Relaxed structures from a DFT study of cleavage through a sheet of Se on Si sites in the (111) plane of CoSi2 (Fm-3m); fluorite-type structure, 2.05 Se per nm² or 1 per 4 primitive cells of the plane, neutral cell, cut between atomic planes 1.53 Å apart, with Si outermost on both sides

They can include metastable forms, forms that only their symmetry keeps from distorting, and reference structures, such as a clean host or a free molecule. Many lattices were held, and may come from another functional. Learned potentials proposed many of the starting structures, and made any amorphous part.

A slab (16 Co, 1 Se and 31 Si atoms), relaxed in r2SCAN with the first 16 atoms held:
48
Lattice="7.5133 0 0 3.7567 6.5068 0 0 0 23.2" pbc="T T F"
Co 3.757 2.168 10.084
Co 7.514 2.168 10.084
Co 5.635 5.422 10.084
Co 9.392 5.422 10.084
Si 0 -0.001 10.851
Si 3.757 -0.001 10.851
Si 1.879 3.253 10.851
Si 5.635 3.253 10.851
Si 3.757 2.168 12.385
Si 7.514 2.168 12.385
Si 5.635 5.422 12.385
Si 9.392 5.422 12.385
Co 0 -0.001 13.151
Co 3.757 -0.001 13.151
Co 1.879 3.253 13.151
Co 5.635 3.253 13.151
Si 0 -0.001 6.38
Si 3.757 0.002 6.376
Si 1.881 3.252 6.376
Si 5.633 3.252 6.376
Co 1.877 1.083 7.023
Co 5.637 1.083 7.023
Co 3.757 4.339 7.023
Co 7.514 4.337 7.028
Si 3.757 2.168 7.794
Si 7.514 2.169 7.785
Si 5.636 5.422 7.785
Si 9.392 5.422 7.785
Si 1.883 1.086 9.322
Si 5.631 1.086 9.322
Si 3.757 4.333 9.322
Si 7.514 4.337 9.324
Si 1.876 1.082 13.912
Si 5.638 1.082 13.912
Si 3.757 4.341 13.912
Si 7.514 4.337 13.895
Si 5.665 3.27 15.402
Si 9.362 3.27 15.402
Si 7.514 6.471 15.402
Si 0 -0.001 15.455
Co 1.913 1.104 16.225
Co 5.601 1.104 16.225
Co 3.757 4.298 16.225
Co 7.514 4.337 16.223
Si 7.514 2.164 16.8
Si 5.631 5.424 16.8
Si 9.396 5.424 16.8
Se 3.757 2.168 17.189

A periodic cell of the crystal with a sheet of the guest (Co16Si31Se), relaxed in r2SCAN with its height free:
{"group": "R3m", "cell": {"a": 7.513, "c": 36.924}, "sites": [["Co", "3a", 0, 0, 0.0415], ["Co", "3a", 0, 0, 0.2923], ["Co", "3a", 0, 0, 0.5416], ["Co", "3a", 0, 0, 0.7913], ["Co", "9b", 0, 0.5, 0.7922], ["Co", "9b", 0.0009, 0.5005, 0.0414], ["Co", "9b", 0.1669, 0.3337, 0.8752], ["Co", "9b", 0.1672, 0.3344, 0.6245], ["Se", "3a", 0, 0, 0.3543], ["Si", "3a", 0, 0, 0.1051], ["Si", "3a", 0, 0, 0.2295], ["Si", "3a", 0, 0, 0.4794], ["Si", "3a", 0, 0, 0.6032], ["Si", "3a", 0, 0, 0.7289], ["Si", "3a", 0, 0, 0.8542], ["Si", "3a", 0, 0, 0.9789], ["Si", "9b", 0.0001, 0.5, 0.8545], ["Si", "9b", 0.0004, 0.5002, 0.1043], ["Si", "9b", 0.0012, 0.5006, 0.4795], ["Si", "9b", 0.0115, 0.5057, 0.731], ["Si", "9b", 0.1668, 0.3336, 0.562], ["Si", "9b", 0.1669, 0.3337, 0.9374], ["Si", "9b", 0.167, 0.3339, 0.6871], ["Si", "9b", 0.1726, 0.3453, 0.3108]]}
